First-principles data

amorphous InGaZnO4 of low density (5.53 g/cm³), O atom (of a hydroxyl; neighbours Ga at 1.93 Å (which has 4 O), Zn at 2.03 Å (5 O); H at 0.968 Å; 0.97 Å from the defect) at interstitial H (charge -1; as a hydroxyl; nearest metals Ga at 2.4 Å, Zn at 2.5 Å, In at 3.1 Å, Ga at 3.4 Å and Zn at 3.6 Å) | DFT-r2SCAN (remark: not checked against measurements; a learned potential made the glass; metals trap two of the electrons, and in HSE06 such forms are almost never as stable as charge +1; includes a lasting rearrangement of the glass; without the cell's charged background, about 0.2 eV higher per unit of positive charge; with the core hole its sign may differ) | initial-state O 1s core-level binding energy shift relative to the O average in the defect-free film 1.13 eV | O 1s binding energy shift without final-state effects, relative to the same atom in the absence of the defect 1.62 eV